Calculated properties

* Mg₂GaGe [P2₁/m]: DFT (LDA) (remark: doubtful: it includes the strain energy of another functional's geometry) E_f -0.19 eV per atom